Calculated properties

a 2-atom Re cluster on bare monoclinic HfO2(-111), lowest flat-lying form; r²SCAN+rVV10; minimum Re–Re distance within the cluster: 2.22 angstrom; minimum distance to surface O atoms: 2.08 angstrom; Q_Bader of the cluster: 0.32 e; net Hirshfeld spin moment of the cluster: 1.8 μB; binding energy of the cluster to the surface, relative to the free cluster in the same frozen geometry (positive if bound): 4.48 eV